Simulation summary

Within r²SCAN+U, Ba3MgW2O9 (space group C2) is found to have an electron density of states mass of 4.1 m_e, an effective density of conduction states at 300 K of 2.1e+20 per cm³, a distance to the next conduction band of its spin of 0.42 eV, a hole mass of 3.3 m_e, a hole density of states mass of 2.7 m_e and an effective density of valence states at 300 K of 1.1e+20 per cm³.
the Pd-Pt-In compound PdPt8In2 (space group Immm) was studied in r2SCAN meta-GGA, where its permittivity at 633 nm (ε1) equals -12 and its permittivity at 633 nm (ε2) equals 22.
Within r2SCAN meta-GGA, TmAuGe (thulium gold germanide) (space group P6_3mc) is found to have a volume of 20.1 Å³/atom.
Within r2SCAN meta-GGA, CrZn3 (space group Cmcm) is found to have a states at the Fermi level of 0.36 per eV per atom.
U2AsON (space group P3m1) was studied in r2SCAN meta-GGA, where its mean Bader basin volume (U) equals 18.6 Å³, its mean Bader basin volume (As) equals 26.4 Å³, its mean Bader basin volume (O) equals 11.6 Å³ and its mean Bader basin volume (N) equals 13.8 Å³.
Within r2SCAN meta-GGA, Sr2Pt3ZnAs4 (space group P-4m2) is found to have a mean Bader charge (Sr) of 1.44 e, a mean Bader charge (Pt) of -0.79 e, a mean Bader charge (Zn) of 0.48 e and a mean Bader charge (As) of -0.25 e.
Ce2Zn17 (space group R-3m) was studied in r2SCAN meta-GGA, where its energy above hull equals 0.0 meV/atom, its cohesive energy equals 2.01 eV/atom and its density equals 7.61 g/cm³.
Within r2SCAN meta-GGA, beta-BaCu4S3 is found to have a field gradient Vzz (Ba) of -6.24 ×10²¹ V/m², a field gradient's asymmetry (Ba) of 0.56, a quadrupole coupling size (Ba) of 35.6 MHz and a highest NQR line (Ba) of 18.7 MHz.